Simulation summary

LAK on r2SCAN geometries gives a Ga atom (bonded to 4 O; 3.41 Å from the defect) at an O vacancy holding two H (charge 0; as two H on metals; the missing O was bonded to 3 In and 1 Ga; nearest metals Ga at 1.9 Å, In at 2.3 Å, In at 2.4 Å, In at 2.8 Å and In at 3.6 Å) in a-InGaZnO₄ at a low density of 5.53 g/cm³ (remark: such values missed their lab check; a learned potential made the glass; includes a lasting rearrangement of the glass) a quadrupole coupling C_Q of ⁷¹Ga of -11.8 MHz. r²SCAN predicts that a Ga atom (bonded to 4 O at 1.82 to 1.89 Å) (the lower in coupling of 2 such) in amorphous In-Ga-Zn-O (In:Ga:Zn = 1:2:1) (quenched structure 2, no defects) (remark: such values missed their lab check; a learned potential made the glass) has a quadrupole coupling C_Q of ⁷¹Ga of -13.0 MHz and a field-gradient asymmetry η of 0.88. HSE06 on r2SCAN geometries predicts that a Ga atom (bonded to 4 O; to 5 O without the defect; 2.14 Å from the defect) at an O vacancy (charge +2; the missing O was bonded to 1 Ga and 3 Zn; nearest metals Ga at 2.1 Å, Zn at 2.2 Å, Zn at 2.3 Å, Zn at 2.7 Å and Zn at 3.2 Å) in amorphous In-Ga-Zn-O (In:Ga:Zn = 2:1:2) (remark: such values missed their lab check; a learned potential made the glass; includes a lasting rearrangement of the glass) has a quadrupole coupling C_Q of ⁷¹Ga of -18.5 MHz. r²SCAN gives a Ga atom (bonded to 5 O; to 4 O without the defect; 3.03 Å from the defect) at an O vacancy holding two H (charge 0; as two H on metals; the missing O was bonded to 2 In, 1 Ga and 1 Zn; nearest metals In at 2.1 Å, In at 2.1 Å, Ga at 2.3 Å, Zn at 2.8 Å and Ga at 3.3 Å) in amorphous In-Ga-Zn-O (In:Ga:Zn = 3:1:2) (remark: such values missed their lab check; a learned potential made the glass; includes a lasting rearrangement of the glass) a quadrupole coupling C_Q of ⁷¹Ga of 22.3 MHz and a field-gradient asymmetry η of 0.18. r²SCAN gives a Ga atom (bonded to 5 O; to 4 O without the defect; 3.87 Å from the defect) at an O vacancy holding one H (charge -1; as H on metal; the missing O was bonded to 3 Ga; nearest metals Ga at 1.6 Å, Ga at 1.9 Å, Ga at 2.4 Å, Ga at 3.2 Å and Ga at 3.5 Å) in amorphous Ga2O3 (remark: such values missed their lab check; a learned potential made the glass; metals trap two of the electrons, and in HSE06 such forms are almost never as stable as charge +1) a quadrupole coupling C_Q of ⁷¹Ga of 11.5 MHz and a field-gradient asymmetry η of 0.49. r²SCAN gives a Ga atom (bonded to 4 O at 1.83 to 1.87 Å) in amorphous In-Ga-Zn oxide (In:Ga:Zn = 1:3:2) (defect-free, quenched sample 7) (remark: such values missed their lab check; a learned potential made the glass) a quadrupole coupling C_Q of ⁷¹Ga of -8.6 MHz and a field-gradient asymmetry η of 0.82. LAK on r2SCAN geometries gives a Ga atom (with a share of the trapped electrons; neighbours O at 1.88, 1.92 and 1.96 Å; nearest metal In at 2.78 Å; 1.61 Å from the defect) at an O vacancy (charge 0; the missing O was bonded to 2 In and 1 Ga; nearest metals Ga at 1.6 Å, In at 2.0 Å, In at 2.6 Å, In at 2.9 Å and In at 3.7 Å) in amorphous ternary oxide containing indium and gallium in a mole ratio of 3 to 1 (remark: such values missed their lab check; a learned potential made the glass) a quadrupole coupling C_Q of ⁷¹Ga of -23.2 MHz and a field-gradient asymmetry η of 0.49. r2SCAN with semicore states gives a Ga atom (bonded to 5 O at 1.83 to 2.18 Å) in amorphous ternary oxide containing indium and gallium in a mole ratio of 1 to 1 (quenched structure 3, no defects) (remark: such values missed their lab check; a learned potential made the glass) a quadrupole coupling C_Q of ⁷¹Ga of 16.9 MHz. r²SCAN predicts that a Ga atom (bonded to 4 O; 3.76 Å from the defect) at an O vacancy holding one H (charge -1; as H on metal; the missing O was bonded to 2 Ga and 1 Zn; nearest metals Ga at 1.3 Å, Ga at 2.0 Å, Zn at 2.1 Å, Ga at 3.1 Å and Ga at 3.3 Å) in amorphous ternary oxide containing gallium and zinc in a mole ratio of 2 to 1 (remark: such values missed their lab check; a learned potential made the glass; metals trap two of the electrons, and in HSE06 such forms are almost never as stable as charge +1) has a quadrupole coupling C_Q of ⁷¹Ga of 21.8 MHz and a field-gradient asymmetry η of 0.85. r²SCAN gives a Ga atom (bonded to 4 O; 3.25 Å from the defect) at interstitial H (charge -1; as a hydroxyl; nearest metals Zn at 2.3 Å, Zn at 2.5 Å, In at 2.5 Å, In at 2.8 Å and Ga at 3.0 Å) in amorphous In-Ga-Zn-O (In:Ga:Zn = 3:1:1) (remark: such values missed their lab check; a learned potential made the glass; metals trap two of the electrons, and in HSE06 such forms are almost never as stable as charge +1; includes a lasting rearrangement of the glass) a quadrupole coupling C_Q of ⁷¹Ga of 17.6 MHz and a field-gradient asymmetry η of 0.68. HSE06 on r2SCAN geometries gives a Ga atom (neighbours O at 1.86, 1.87 and 1.88 Å; H at 1.62 Å; nearest metal Ga at 3.01 Å; 1.62 Å from the defect) at an O vacancy holding one H (charge -1; as H on metal; the missing O was bonded to 3 Ga; nearest metals Ga at 1.8 Å, Ga at 2.2 Å, Ga at 2.4 Å, Ga at 2.8 Å and Zn at 3.2 Å) in amorphous In-Ga-Zn-O (In:Ga:Zn = 1:4:1) (remark: such values missed their lab check; a learned potential made the glass; it may ionize in a larger cell; metals trap two of the electrons, and in HSE06 such forms are almost never as stable as charge +1) a quadrupole coupling C_Q of ⁷¹Ga of 18.3 MHz and a field-gradient asymmetry η of 0.63. HSE06 on r2SCAN geometries predicts that a Ga atom (bonded to 4 O; 3.14 Å from the defect) at an O vacancy (charge +2; the missing O was bonded to 1 In and 2 Ga; nearest metals Ga at 2.3 Å, Ga at 2.4 Å, In at 2.4 Å, Ga at 3.1 Å and Ga at 3.1 Å) in amorphous ternary oxide containing indium and gallium in a mole ratio of 2 to 1 (remark: such values missed their lab check; a learned potential made the glass; the structure isn't a minimum in HSE06; includes a lasting rearrangement of the glass) has a quadrupole coupling C_Q of ⁷¹Ga of -7.6 MHz.